Calculated properties

At the GGA-PBEsol level, B3N2P (Imm2) (biaxially strained by +3.6% in the (100) plane) shows a lattice constant a of 2.748 Å, a lattice constant b of 8.699 Å, a lattice constant c of 4.082 Å, a density of 3.111 g/cm³, a mean distance to the nearest neighbour of 1.692 Å and a shortest distance from P to its first shell of neighbours of 1.870 Å.
At the r²SCAN level, Mn4GaAl (Cmmm) (-1.2% biaxial strain in the (001) plane) shows a lattice constant a of 3.881 Å, a lattice constant b of 8.707 Å, a lattice constant c of 3.959 Å, a density of 7.857 g/cm³, a mean distance to the nearest neighbour of 2.372 Å and a shortest distance from Ga to its first shell of neighbours of 2.478 Å.